r2SCAN + spin-orbit coupling run on Ga2Sr3N4 (C2/c), electrons finished: thermoelectric power (TEP) at 300 K with doping of 1e+18 per cubic centimetre = -316 μV/K, thermoelectric power (TEP) at 300 K with doping of 1e+19 per cubic centimetre = -138 μV/K, thermoelectric power (TEP) at 300 K with doping of 1e+20 per cubic centimetre = -38 μV/K
r2SCAN run on Ga12PdHo4 (Im-3m) finished: unscreened plasma energy ħω_pl = 3.6 eV, vF,rms = 0.66 ×10⁶ m/s, sum of the spin-up and spin-down DOS at the Fermi energy = 0.20 per eV per atom, λ = 0.30, electron–phonon transport coupling constant λtr = 0.30, λtr-weighted median phonon energy = 14 meV
r2SCAN run on Ni3S2 (trinickel disulphide) (R32) finished: ħω_ph at 50% of cumulative ρ(77 K) = 19 meV
r2SCAN run on LiH (Fm-3m), at 300 K finished: lattice thermal conductivity = 23 W m⁻¹ K⁻¹, lattice thermal conductivity κl in the absence of isotopic disorder = 27 W m⁻¹ K⁻¹, lattice contribution to the thermal conductivity with 100 nm grains = 16 W m⁻¹ K⁻¹, thermal diffusivity of the lattice = 8.1 mm²/s, ρc_v = 2.77 MJ/(m³ K), heat-capacity-weighted anharmonic linewidth (% of frequency) = 2.7 [experiment: thermal conductivity 6.91 W/(m K) (polycrystal, 323 K, pressed sample, 95% pure, in hydrogen, axial heat flux)]
r2SCAN run on CaTa2O6 (calcium metatantalate) (C2/m), absolute temperature 300 K finished: third- to second-order force ratio F3/F2 in percent at classical thermal displacements = 14, percentage of the inverse lifetime of heat-carrying phonons due to four-phonon collisions = 5, tunnelling contribution as a percentage of thermal conductivity = 4
r2SCAN+rVV10 and r2SCAN run on CuC6N2H4SCl (Ima2) finished: C11 = 110 GPa, C12 = 10.8 GPa, C13 = 10.7 GPa, C22 = 26.3 GPa, C23 = 12.3 GPa, C33 = 28.2 GPa
r2SCAN+U run on Co2ZnF6 (P-31m) finished: cv at 298 K = 0.647 J g⁻¹ K⁻¹
r2SCAN run on In4CaSrO8 (R3m), absolute temperature 600 K finished: lattice thermal conductivity κL of an individual 100 nm crystallite along the a axis = 2.2 W m⁻¹ K⁻¹, intragranular κ_lat along the b axis (grain size 100 nm) = 2.2 W m⁻¹ K⁻¹, c-axis lattice thermal conductivity of a single 100 nm grain = 2.1 W m⁻¹ K⁻¹
r2SCAN+rVV10 and r2SCAN run on GeTeSe (P1) finished: frequency ω of the strongest infrared-active mode = 202 cm⁻¹, band strength A of the most intense IR absorption = 129 km/mol, summed IR intensity ΣI_IR = 440 km/mol, maximum polar LO phonon wavenumber = 296 cm⁻¹
r2SCAN + spin-orbit coupling run on Bi2CaO4 (C2/m), holes finished: thermoelectric power (TEP) at 900 K with doping of 1e+18 per cubic centimetre = 845 μV/K, thermoelectric power (TEP) at 900 K with doping of 1e+19 per cubic centimetre = 646 μV/K, thermoelectric power (TEP) at 900 K with doping of 1e+20 per cubic centimetre = 448 μV/K, thermoelectric power (TEP) at 900 K with doping of 1e+21 per cubic centimetre = 252 μV/K
r2SCAN run on AlCr3B4 (Pmmm) (remark: may be too low, without LO-TO splitting) finished: highest lattice vibrational frequency = 948 cm⁻¹
r2SCAN+rVV10 run on CrCu2Se4 (I-42m), absolute temperature 600 K finished: median speed of heat-carrying phonons along the lowest-κ direction = 1.1 km s⁻¹, median lifetime of heat-carrying phonons along the direction of lowest thermal conductivity = 18 ps